formula  space group  case  functional  remark  result
Co(0001) (clean surface)  -  reaction Ru(tmm)(CO)3 → Ru(tmm)(CO)2* + CO* (Ru(tmm)(CO)3 = tricarbonyl(trimethylenemethane)ruthenium) at a full inhibitor layer of 3-hexyne (bound by hexyne → C6H9* + ½ H2; 3.4 per nm²), 1.47 nm² supercell  r²SCAN+rVV10  -  reacting Ru-C distance at the transition state 2.77 Å; reacting C-Co distance at the transition state 3.44 Å
GaInO4Zn  P2/m  nearest-neighbor Zn(Ga)–Zn(Ga) pair, Ga and Zn ordered in rows, charge 0, spin 1, about C2h symmetry, nucleus: Zn with 4 O at 1.93 to 2.01 Å, part of the defect, 2.01 Å from the atom with the most spin, mean of 2 alike  DFT-HSE06  the isotropic part lacks core polarization  principal ⁶⁷Zn hyperfine value (smallest in size) -16.4 MHz; principal ⁶⁷Zn hyperfine value (middle in size) -22.2 MHz; principal ⁶⁷Zn hyperfine value (largest in size) -22.3 MHz
wurtzite AlN  P63mc  Ge on Al's site, in its lowest form at each charge  DD-r²SCAN  not checked against measurements  relaxation volume (charge +1, Fermi level at the valence band top) 0.4 Å³; relaxation volume (charge +1, Fermi level at the conduction band bottom) 7.5 Å³; slope of the formation energy with tensile biaxial strain in the (001) plane (charge +1, Fermi level at the valence band top) 107 meV/%; slope of the formation energy with tensile strain under uniaxial stress along [100] (charge +1, Fermi level at the valence band top) 38 meV/%
La3Pt2  R-3  DFT-r2SCAN optimised crystal structure  HSE06 + Boltzmann transport with a constant relaxation time  the same calculation in r2SCAN missed its lab check on Hall coefficients for a constant mean free path; the mean Hall coefficient's sign depends on the scattering that is assumed  ordinary weak-field Hall coefficient at 295 K (negative if electron-like) (field along a) -5.06 ×10⁻¹⁰ m³/C; ordinary weak-field Hall coefficient at 295 K (negative if electron-like) (field along c) 2.50 ×10⁻¹⁰ m³/C; ordinary weak-field Hall coefficient at 295 K (negative if electron-like) (averaged over directions) -2.54 ×10⁻¹⁰ m³/C
reaction Rh(cod)(Cp)* → Rh(cod)* + (Cp)* on Rh(111) precovered with 5.1 O per nm²  -  1.57 nm² cell, cod: 1,5-cyclooctadiene  r²SCAN+rVV10//rev-vdW-DF2  the same calculation in rev-vdW-DF2 missed its lab check on clean surfaces' barriers; the clean surface's value is doubtful; the saddle is mainly another motion than the bond's breaking; the slab's lower magnetic state isn't used  energy of the transition state less that on the clean surface, both relative to the gas 0.07 eV
CH2NC(CH3)NC adsorbed on Co/Si-terminated CoSi(100)  -  -  rev-vdW-DF2  this method missed its lab check  formation energy (against CH4(g), NH3(g) and H2(g)) 4.99 eV
individual N atom on the (100) surface of Fe  -  -  RPBE  not checked against measurements  adsorption energy from the free atom (negative if bound) -6.176 eV
nitrogen vacancy in an O-excess (4.8 nm⁻²) stack of amorphous HfO2 between TaN(001) electrodes  -  depth in electrode 4.4 Å (from interface 1), coordination 6 Ta, sheet density 8.0×10¹³ cm⁻²  DFT-r2SCAN  one site in one model; only its sign was checked against measurements  shift of the electron barrier (positive if the effective work function rises) -0.02 eV